With PBEsol on r²SCAN geometries, we obtain for the Al primary knock-on atom (PKA) in AlSb (aluminum antimonide) in F-43m (144-atom simulation box at 0 K, individual trajectory at recoil energy 9.95 eV, 4 bonded Sb neighbours, impulse along [0.27 -0.77 1] at 48° to the direction towards one of them, Al atom 4.2 Å forward along the recoil axis and 1.1 Å off it) (remark: not checked against measurements) a potential energy over the perfect crystal's (at the trajectory's highest frame) of 6.98 eV.

With HSE06 on r²SCAN geometries, we obtain for the As primary knock-on atom (PKA) in AlAs (aluminum arsenide) in F-43m (144-atom simulation box at 0 K, one trajectory at recoil energy 14.3 eV, 4 bonded Al neighbours, knock-on along [1 0.08 0.09] at 55° to the direction towards one of them, Al atom 4.5 Å forward along the recoil axis and 1.5 Å off it) (remark: not checked against measurements) a potential energy over the perfect crystal's (at the trajectory's highest frame) of 11.54 eV.

Calculations on the Ga primary knock-on atom (PKA) in GaN (gallium nitride) in P6_3mc (wurtzite (B4), 4-fold coordinated by N, 192-atom box at 0 K, initial momentum tilted about 3° from [10-10] and 59° from the bond vector toward a neighbor, with the N atom 3.7 Å ahead lying 0.6 Å off the recoil axis, one simulation with 51.4 eV transferred to the struck atom) with r2SCAN (remark: not checked against measurements) yield a potential energy over the perfect crystal's (at the trajectory's highest frame) of 39.05 eV.

With r2SCAN, we obtain for a recoiling Hf atom in HfO2 (monoclinic baddeleyite structure, axes a < b < c, β = 99°, bonded to 7 O, 192-atom cell at 0 K, kicked about 3° off [010], 38° from pointing at a bonded neighbour, on a line that passes 1.3 Å from the O atom 1.6 Å ahead, one trajectory after a recoil of 42.8 eV) (remark: not checked against measurements) a potential energy over the perfect crystal's (at the trajectory's highest frame) of 29.35 eV.

Calculations on a recoiling Te atom in Sb2Te3 (tetradymite structure, bonded to 3 Sb, 140-atom cell at 0 K, at r2SCAN+rVV10's lattice, kicked along [-1 0.34 0.66 -0.45], 100° from pointing at a bonded neighbour, on a line that passes 1.7 Å from the Te atom 3.5 Å ahead, one trajectory after a recoil of 17.2 eV) with r2SCAN (remark: not checked against measurements) yield a potential energy over the perfect crystal's (at the trajectory's highest frame) of 12.56 eV.

With r2SCAN, we obtain for the Ga primary knock-on atom (PKA) in GaP (gallium phosphide) in F-43m (E_PKA = 14.3 eV, single run, coordination 4 P, 144-atom box, 0 K, recoil angle ≈3° to [111] and 3° to a PKA-to-neighbor bond vector, impact parameter b = 0.1 Å for P 2.4 Å ahead) (remark: not checked against measurements) a potential energy over the perfect crystal's (at the trajectory's highest frame) of 12.30 eV.

Calculations on the P primary knock-on atom (PKA) in InP (indium phosphide) in F-43m (144-atom simulation box at 0 K, individual trajectory at recoil energy 10.9 eV, 4 bonded In neighbours, impulse along [0.75 0.4 1] at 54° to the direction towards one of them, P atom 3.9 Å forward along the recoil axis and 1.4 Å off it) with HSE06 on r²SCAN geometries (remark: not checked against measurements; may be off, as a trajectory didn't conserve energy well) yield a potential energy over the perfect crystal's (at the trajectory's highest frame) of 8.98 eV.

Calculations on a recoiling B atom in BN (hexagonal BN structure, bonded to 3 N, 192-atom cell at 0 K, at r2SCAN+rVV10's lattice, kicked along [0.82 0.18 -1 0.92], 69° from pointing at a bonded neighbour, on a line that passes 0.7 Å from the B atom 4.3 Å ahead, one trajectory after a recoil of 35.7 eV) with PBEsol on r²SCAN geometries (remark: not checked against measurements) yield a potential energy over the perfect crystal's (at the trajectory's highest frame) of 26.59 eV.

With r²SCAN molecular dynamics, we obtain for the Si primary knock-on atom (PKA) in SiO2 (silica) (α-quartz type, PKA coordinated by 4 O, 180-atom supercell, 0 K, recoil direction [0.27 -1 0.73 -0.64], 49° from the direction to a bonded neighbor, impact parameter 1.2 Å with the O atom 3.3 Å ahead, PKA energy 35.7 eV, single trajectory) a potential energy over the perfect crystal's (at 414.07 fs) of 11.83 eV.

Calculations on the C primary knock-on atom (PKA) in SiC (silicon carbide) in P6_3mc (4H polytype, PKA on one of the inequivalent sites with 4 Si nearest neighbors, 192-atom supercell at 0 K, recoil away from a bonded neighbor about 3° off that bond axis, 68° from the closest bond direction, 112° from the c axis, impact parameter 1.6 Å with the Si atom 3.2 Å ahead, single trajectory at a PKA energy of 22.6 eV) with r2SCAN (remark: not checked against measurements) yield a potential energy over the perfect crystal's (at the trajectory's highest frame) of 19.09 eV.

Calculations on the Ga primary knock-on atom (PKA) in GaInAs2 (CuAu-ordered ZB, knock-on atom with 4 As neighbours, 144-atom box at 0 K, near-[-1-1-1] recoil (≈3° off), 68° off the nearest bond, undeflected path passing 2.2 Å from the In atom 3.5 Å ahead, single 7.57 eV recoil run) with RPBE on r²SCAN geometries (remark: not checked against measurements) yield a potential energy over the perfect crystal's (at the trajectory's highest frame) of 5.47 eV.

With HSE06 on r²SCAN geometries, we obtain for the O primary knock-on atom (PKA) in InGaZnO4 (IGZO) (layered, ordered Ga/Zn sites, lattice constants b < a < c, 3 In + 1 Zn neighbours, 182 atoms, T = 0 K, PKA direction ≈3° from [100], 60° from the nearest bond direction, impact parameter 0.9 Å on the In atom 3.9 Å along the path, single run with E_PKA = 14.3 eV) (remark: not checked against measurements; may depend on the k-points and the cell's size) a potential energy over the perfect crystal's (at the trajectory's highest frame) of 11.59 eV.

With HSE06 on r²SCAN geometries, we obtain for the S primary knock-on atom (PKA) in WS2 (tungsten disulfide) (2H polytype, coordinated by 3 W, 150-atom supercell, T = 0 K, r2SCAN+rVV10 lattice parameters, recoil direction about 3° from [000-1] and 128° from the direction to a bonded neighbor, impact parameter 0.2 Å with the W atom 4.7 Å ahead, single trajectory at a recoil energy of 9.09 eV) (remark: not checked against measurements) a potential energy over the perfect crystal's (at the trajectory's highest frame) of 8.75 eV.

With r2SCAN, we obtain for the Sb primary knock-on atom (PKA) in GaSb (gallium antimonide) in F-43m (E_PKA = 8.29 eV, single run, coordination 4 Ga, 144-atom box, 0 K, recoil angle ≈3° to [-1-1-1] and 3° to a PKA-to-neighbor bond vector, impact parameter b = 0.1 Å for Ga 2.6 Å ahead) (remark: not checked against measurements) a potential energy over the perfect crystal's (at the trajectory's highest frame) of 6.35 eV.